Q: What does optB86b-vdW give for the (001) facet of barium indate (Ba2In2O5) (space group C2/m) (5.9 Å thick film) (remark: doubtful: it includes the strain energy of another functional's geometry)?
A: The surface energy is 1.29 J/m2.

Q: What does PET-MAD-S 1.6 (machine-learned potential) give for the (110) facet of H6 Pt1 Sr2 (space group Cmce) (10.3 Å thick film)?
A: The surface energy is 0.67 J/m2.